| Formula | Symmetry | System | Method | Remark | Result |
|---|---|---|---|---|---|
| TiN(111), with a full layer of O in the places of the next N, and H on one O in three | - | F atom (bonded to C; one of 6 alike) of intact adsorbed hexafluoroacetylacetone (enol), coverage 1.08 per nm² | r²SCAN ΔSCF on r²SCAN+rVV10 geometries | not checked against measurements; an idealized termination; a bond of the surface opens | core-level F 1s binding-energy shift (relative to F bonded to C in gaseous Hhfac, 1.34 Å from its heavy neighbour, after adding the adsorbate-free surface's work function) -2.97 eV; initial-state part of the F 1s shift (relative to F bonded to C in gaseous Hhfac, 1.34 Å from its heavy neighbour, after adding the adsorbate-free surface's work function) -1.61 eV; final-state (screening) part of the F 1s shift (relative to F bonded to C in gaseous Hhfac, 1.34 Å from its heavy neighbour, after adding the adsorbate-free surface's work function) -1.36 eV |
| bare cubic TaN(100), distorted | - | F atom (bonded to Ta of the surface; one of 2 alike) of reacted CF4 (split into CF2 (on Ta) and 2 × F (on Ta)), coverage 0.65 per nm² | RPBE ΔSCF on r²SCAN+rVV10 geometries | not checked against measurements; the thin slab distorts; the surface is metastable, as it has a lower form; the slab is probably too thin, so it may be 0.4 eV off; other products may be lower | F 1s core-electron binding energy shift (ΔCEBE) relative to F bound to C in an isolated CF4 molecule once the adsorbate-free substrate's work function is added -7.72 eV |
| hydroxylated m-HfO2(-111) slab with 2.3 singly coordinated and 2.3 bridge-bonded OH groups per nm² of surface | - | F atom (bonded to C; one of 3 alike) of intact adsorbed CF3COOH, coverage = 0.76/nm2 | r²SCAN ΔSCF on r²SCAN+rVV10 geometries | not checked against measurements; at best metastable, as a reacted form is lower; a bond of the surface opens | F 1s XPS chemical shift referenced to the F atom bonded to C in the free CF3COOH molecule -1.89 eV; F 1s CLS in the initial-state approximation, relative to F bonded to C in isolated CF3COOH molecules -0.70 eV; screening contribution to the F 1s binding energy shift with respect to F bound to C in gaseous CF3COOH -1.19 eV |
| bare α-Al2O3(0001) | - | F atom (bonded to B; one of 2 alike) of intact adsorbed BF3, coverage 0.73 per nm² | r²SCAN ΔSCF on r²SCAN+rVV10 geometries | not checked against measurements; partly dissociated, with a bond stretched by over 18% | F 1s XPS chemical shift referenced to the F atom bonded to B in the free BF3 molecule -3.45 eV; F 1s CLS in the initial-state approximation, relative to F bonded to B in isolated BF3 molecules -1.99 eV; screening contribution to the F 1s binding energy shift with respect to F bound to B in gaseous BF3 -1.46 eV |
| silicon (100) surface in the 2×1 reconstruction with one hydrogen atom bonded to each dimer atom | - | F atom (in F2S; bonded to S; one of 2 alike) of reacted SF4 (split into F2S (on Si) and 2 × F (on Si)), coverage = 0.85/nm2 | r²SCAN ΔSCF on r²SCAN+rVV10 geometries | not checked against measurements; other products may be lower | F 1s CLS w.r.t. site-averaged S-bound F in SF4(g) -4.66 eV; initial-state part of the F 1s shift (relative to F bonded to S in gaseous SF4, the mean over its unlike such atoms) -1.36 eV; final-state (screening) part of the F 1s shift (relative to F bonded to S in gaseous SF4, the mean over its unlike such atoms) -3.30 eV |
| quartz (silicon dioxide) | P3221 | Si monovacancy next to a substitutional F impurity at the O site (V_Si–F_O), charge -1, atom: F with 1 Si at 1.58 Å, part of the defect | r²SCAN ΔSCF | such values missed their lab check, which had only other elements | F 1s core-level binding energy shift relative to substitutional F on the O site in charge state +1 -4.58 eV; F 1s initial-state CLS vs. F_O (q = +1) -4.86 eV; final-state component of the F 1s CLS (vs. F_O with q = +1) 0.28 eV |
| β-Si3N4 (0001) facet functionalized with NH2 at 6.0/nm² and NH at 6.0/nm² | - | F atom (in F5Mo; bonded to Mo; 4.0 Å above the adsorbate-free surface's top heavy atom) of reacted MoF6 (split into F5H2MoN (with NH2 from the slab, with no bond to the surface) and F (on Si)), coverage = 0.67/nm2 | HSE06 ΔSCF on r²SCAN+rVV10 geometries | not checked against measurements; other products may be lower; less sure, as electrons probably drifted into a level that the hole pulls down; a charge-transfer final state, so the main line may lie higher | F 1s XPS chemical shift referenced to the F atom bonded to Mo in the free MoF6 molecule -4.72 eV |
| 4H-carborundum | - | F in an interstitial position next to a substitutional Cl impurity at the C site (F_i–Cl_C), 4H polytype, charge +2, on the C site with 4 Si at 1.89 Å, atom: F with 3 Si at 1.82 to 2.16 Å, 1 Cl at 2.25 Å and 4 C at 2.31 to 2.35 Å, part of the defect | HSE06 ΔSCF on r²SCAN geometries | such values missed their lab check, which had only other elements | F 1s core-level binding energy shift relative to substitutional F on the C site in charge state +1 -0.86 eV |
| disilicon dinitride oxide | Cmc21 | substitutional F impurity at the O site next to a substitutional F impurity at the O site (F_O–F_O), charge 0, atom: F with 1 Si at 1.75 Å, part of the defect | r²SCAN ΔSCF | such values missed their lab check, which had only other elements | F 1s core-level binding energy shift relative to substitutional F on the O site in charge state +1 -5.08 eV; F 1s initial-state CLS vs. F_O (q = +1) -4.70 eV; final-state component of the F 1s CLS (vs. F_O with q = +1) -0.38 eV |
| clean C54-TiSi2(001) | - | F atom (in F4W; bonded to W; one of 2 alike) of reacted WF6 (split into F4W (on Si and Ti), F (on Si and Ti) and F (on Ti)), coverage = 0.64/nm2 | r²SCAN ΔSCF on r²SCAN+rVV10 geometries | not checked against measurements; the thin slab distorts; the surface is metastable, as it has a lower form; other products may be lower | F 1s core-electron binding energy shift (ΔCEBE) relative to F bound to W in an isolated WF6 molecule once the adsorbate-free substrate's work function is added -5.12 eV; initial-state term of ΔEB(F 1s) relative to F attached to W in WF6 gas, after adding the work function Φ of the adsorbate-free surface -2.23 eV; final-state contribution to the F 1s core-level shift relative to F bonded to W in gas-phase WF6, with the work function of the adsorbate-free surface added -2.89 eV |
| bare Mo(110) slab | - | F atom (bonded to W, and to 2 Mo of the surface; one of 2 alike) of intact adsorbed WF6, coverage = 0.89/nm2 | RPBE ΔSCF on r²SCAN+rVV10 geometries | not checked against measurements; partly dissociated, with a bond stretched by over 18%; at best metastable, as a reacted form is lower | F 1s core-electron binding energy shift (ΔCEBE) relative to F bound to W in an isolated WF6 molecule once the adsorbate-free substrate's work function is added -4.57 eV |
| bare Ir(111) | - | F atom (bonded to C; one of 6 alike) of intact adsorbed hexafluorobutadiene, coverage 0.98 per nm² | PBEsol ΔSCF on r²SCAN+rVV10 geometries | not checked against measurements | chemical shift ΔEb of the F 1s photoelectron line against C4F6 vapour (F on C, 1.31 Å from its non-hydrogen neighbour) once the substrate's work function before adsorption is added -3.84 eV |
| clean monoclinic ZrO2(-111) slab | - | F atom (bonded to Zr of the surface) of reacted WF6 (split into F5W (on O and Zr) and F (on Zr)), coverage = 0.75/nm2 | HSE06 ΔSCF on r²SCAN+rVV10 geometries | not checked against measurements; other products may be lower | F 1s XPS chemical shift referenced to the F atom bonded to W in the free WF6 molecule -5.03 eV |
| Ru(0001), with a quarter layer of O in hcp hollows (2×2) | - | F atom (in C4F5; bonded to C; F-C 1.31 Å) of reacted hexafluorobutadiene (split into F (on Ru) and C4F5 (on O and Ru)), coverage 0.99 per nm² | RPBE ΔSCF on r²SCAN+rVV10 geometries | not checked against measurements; other products may be lower | chemical shift ΔEb of the F 1s photoelectron line against C4F6 vapour (F on C, 1.31 Å from its non-hydrogen neighbour) once the substrate's work function before adsorption is added -2.87 eV |